Calculated properties

PBEsol gives Al$_3$Sc (L12, Cu3Au structure type), Σ5 (310)[001] symmetric tilt GB, Cl on Sc site (one solute per 1.06 nm² of boundary area) (remark: not checked against measurements) a solute segregation energy to the energetically preferred site from a substitutional site in bulk Al$_3$Sc (negative if bound) of -1.51 eV.